Simulation summary

When intermetallic Sc4RuCd5 (P4/m, #83) is calculated with DFT-r2SCAN, the magnetic moment is 0.00 μB/atom.

We ran DFT-r2SCAN on TlPaO4 (C2/c) and found that its magnetic moment is 0.00 μB/atom.

We ran DFT-r2SCAN on the barium titanium niobium oxide Ba2TiNbO6 (Fm-3m, #225) and found that its magnetic moment is 0.00 μB/atom.

When KAu5 (P6/mmm) is calculated with r2SCAN+rVV10, the magnetic moment is 0.00 μB/atom.

When the strontium zinc antimonide SrZnSb2 (P4/nmm, #129) is calculated with DFT-PBEsol, the magnetic moment is 0.00 μB/atom.

We ran r2SCAN+rVV10 on HfGeS (P4/nmm) and found that its magnetic moment is 0.00 μB/atom.

When the magnesium aluminum carbide Mg3Al2C2 (R-3m, #166) is calculated with DFT-r2SCAN, the magnetic moment is 0.00 μB/atom.

When intermetallic ZrTa2Tc3 (P-3m1, #164) is calculated with DFT-r2SCAN, the magnetic moment is 0.00 μB/atom.

When the sodium barium silver oxide NaBa2AgO4 (I4/mmm, #139) is calculated with r2SCAN+rVV10, the magnetic moment is 0.00 μB/atom.

We ran DFT-r2SCAN on Zr2HS3Cl3 (Cm, #8) and found that its magnetic moment is 0.00 μB/atom.

When the barium nickel phosphide BaNiP (P6_3/mmc, #194) is calculated with DFT-r2SCAN, the magnetic moment is 0.00 μB/atom.

When Cs2NaAsO4 (P2_1/m, #11) is calculated with DFT-r2SCAN, the magnetic moment is 0.00 μB/atom.

When CaMg3GeN4 (Cm, #8) is calculated with DFT-HSE06, the magnetic moment is 0.00 μB/atom.

We ran DFT-r2SCAN on the lithium calcium rhodium hydride LiCa4Rh3H12 (Im-3m, #229) and found that its magnetic moment is 0.00 μB/atom.

When Ca2MgPN (Pmm2, #25) is calculated with DFT-r2SCAN, the magnetic moment is 0.00 μB/atom.

When Cu4TiTe4 (I-42m) is calculated with DFT-r2SCAN, the magnetic moment is 0.00 μB/atom.

When BPS4 (I222) is calculated with DFT-r2SCAN, the magnetic moment is 0.00 μB/atom.

We ran r2SCAN+rVV10 on Ag3TeI (Pmm2) and found that its magnetic moment is 0.00 μB/atom.

We ran DFT-r2SCAN on VO2F (P1) and found that its magnetic moment is 0.00 μB/atom.

When Ni3AgN (Pm-3m) is calculated with DFT-r2SCAN, the magnetic moment is 0.25 μB/atom.

When the strontium lanthanum silicide SrLaSi3 (Cmcm, #63) is calculated with DFT-r2SCAN, the magnetic moment is 0.05 μB/atom.

We ran DFT-HSE06 on B1 magnesia and found that its magnetic moment is 0.00 μB/atom.

We ran r2SCAN+rVV10 on the sodium actinium antimonide NaAcSb2 (P2_1/m, #11) and found that its magnetic moment is 0.00 μB/atom.

We ran r2SCAN+rVV10 on the gold thallium phosphide Au3Tl3P2 (R-3m, #166) and found that its magnetic moment is 0.00 μB/atom.